[SevenNet-0 (machine-learned potential)] TaCo4Ti5 (space group P4/mmm) (remark: doubtful: it relaxed to a cell whose proportions differ from the given one's by over 8%): G_Hill = 26.37 GPa, VRH-averaged elastic modulus E = 75.45 GPa, stiffness matrix element C11 = 199.2 GPa, stiffness matrix element C12 = 172.2 GPa, stiffness matrix element C13 = 169.0 GPa, stiffness matrix element C33 = 209.5 GPa
[SevenNet-l3i5 (machine-learned potential)] Cu12In3Sn (space group P4/mmm): G_Hill = 24.99 GPa, VRH-averaged elastic modulus E = 69.78 GPa, stiffness matrix element C11 = 139.7 GPa, stiffness matrix element C12 = 98.01 GPa, stiffness matrix element C13 = 98.39 GPa, stiffness matrix element C33 = 139.8 GPa
[PET-OMAD-S (machine-learned potential)] RhAl (space group P213), on the lattice of PdAl: G_Hill = 53.05 GPa, VRH-averaged elastic modulus E = 142.0 GPa, stiffness matrix element C11 = 223.3 GPa, stiffness matrix element C12 = 108.2 GPa, stiffness matrix element C44 = 50.24 GPa, Poisson's ratio (Voigt–Reuss–Hill average) = 0.339
[PET-MAD-S 1.6 (machine-learned potential)] In3GaAl2PN5 (space group Cm): G_Hill = 67.86 GPa, VRH-averaged elastic modulus E = 175.5 GPa, Poisson's ratio (Voigt–Reuss–Hill average) = 0.293, estimated Vickers hardness (empirical correlation) = 10.25 GPa, longitudinal sound speed in the polycrystalline material = 6.473 km/s, shear sound speed (polycrystalline) = 3.501 km/s
[MACE-MPA-0 (machine-learned potential)] Al6TeO12 (space group R-3): G_Hill = 108.3 GPa, VRH-averaged elastic modulus E = 279.4 GPa, stiffness matrix element C11 = 369.4 GPa, stiffness matrix element C12 = 137.4 GPa, stiffness matrix element C13 = 163.9 GPa, stiffness matrix element C33 = 320.9 GPa
[PET-OMat-S (machine-learned potential)] BaEu4Y4 (space group I4/mmm): G_Hill = 11.58 GPa, VRH-averaged elastic modulus E = 29.23 GPa, stiffness matrix element C11 = 39.44 GPa, stiffness matrix element C12 = 3.53 GPa, stiffness matrix element C13 = 17.33 GPa, stiffness matrix element C33 = 29.53 GPa
[LDA] half-Heusler TiNiPb: G_Hill = 66.60 GPa, VRH-averaged elastic modulus E = 173.6 GPa, stiffness matrix element C11 = 248.9 GPa, stiffness matrix element C12 = 96.17 GPa, stiffness matrix element C44 = 60.79 GPa
[PBEsol] Sr6CTeCl6 (space group P4/mmm): G_Hill = 19.56 GPa, VRH-averaged elastic modulus E = 49.38 GPa, stiffness matrix element C11 = 83.67 GPa, stiffness matrix element C12 = 8.99 GPa, stiffness matrix element C13 = 10.57 GPa, stiffness matrix element C33 = 83.59 GPa
[MACE-MPA-0+D3(BJ) (machine-learned potential)] Ca3SiN3 (space group R-3): G_Hill = 59.72 GPa, VRH-averaged elastic modulus E = 147.8 GPa, stiffness matrix element C11 = 184.9 GPa, stiffness matrix element C12 = 52.00 GPa, stiffness matrix element C13 = 54.04 GPa, stiffness matrix element C33 = 157.0 GPa
[rev-vdW-DF2] LaHBrI (space group P-3m1), at the lattice parameters of YHBrI: G_Hill = 21.87 GPa, VRH-averaged elastic modulus E = 56.66 GPa, stiffness matrix element C11 = 113.4 GPa, stiffness matrix element C12 = 39.95 GPa, stiffness matrix element C13 = 20.67 GPa
[PET-OMAD-S (machine-learned potential)] KAgC2 (space group P42/mmc): G_Hill = 11.86 GPa, VRH-averaged elastic modulus E = 31.18 GPa, stiffness matrix element C11 = 169.9 GPa, stiffness matrix element C12 = 4.39 GPa, stiffness matrix element C13 = 6.79 GPa, stiffness matrix element C33 = 13.42 GPa
[SevenNet-0 (machine-learned potential)] CoV2Si2 (space group P4/mbm): G_Hill = 63.64 GPa, VRH-averaged elastic modulus E = 171.7 GPa, stiffness matrix element C11 = 317.8 GPa, stiffness matrix element C12 = 183.9 GPa, stiffness matrix element C13 = 173.1 GPa, stiffness matrix element C33 = 171.4 GPa
[PBEsol] Ba3AsClBr2 (space group P4/mmm), at the lattice parameters of Sr3AsClBr2: G_Hill = 18.88 GPa, VRH-averaged elastic modulus E = 51.05 GPa, stiffness matrix element C11 = 144.4 GPa, stiffness matrix element C12 = 15.79 GPa, stiffness matrix element C13 = 14.11 GPa
[PET-MAD-S 1.6 (machine-learned potential)] BaSrAl4Se4Te4 (space group C222): G_Hill = 12.37 GPa, VRH-averaged elastic modulus E = 32.18 GPa, Poisson's ratio (Voigt–Reuss–Hill average) = 0.301, longitudinal sound speed in the polycrystalline material = 3.169 km/s, shear sound speed (polycrystalline) = 1.690 km/s, elastic Debye temperature θD = 177.5 K
[PET-MAD-S 1.6 (machine-learned potential)] Zr2WC2 (space group P4/mbm): G_Hill = 124.0 GPa, VRH-averaged elastic modulus E = 309.5 GPa, stiffness matrix element C11 = 406.9 GPa, stiffness matrix element C12 = 137.0 GPa, stiffness matrix element C13 = 95.27 GPa, stiffness matrix element C33 = 382.8 GPa
[PET-OMat-S (machine-learned potential)] PdFe2B (space group Cmcm): G_Hill = 74.87 GPa, VRH-averaged elastic modulus E = 197.3 GPa, Poisson's ratio (Voigt–Reuss–Hill average) = 0.318, longitudinal sound speed in the polycrystalline material = 5.655 km/s, shear sound speed (polycrystalline) = 2.924 km/s, elastic Debye temperature θD = 440.2 K